Computed values

Q: What does SevenNet-0 (machine-learned potential) give for Zr5Ta (P-62m) (remark: without LO-TO splitting)?
A: The top zone-centre optical mode is 140 1/cm.